Ba2MgO3 (#15), S at the O position (S(O)) (site 1 of 4), 1-in-12 replacement | MACE-MPA-0 (machine-learned potential) | substitutional energy 2.52 eV
Pb2SSe2Sn (#44), (010) surface plane, 12.0-Å-thick slab | vdW-DF | EA 3.10 eV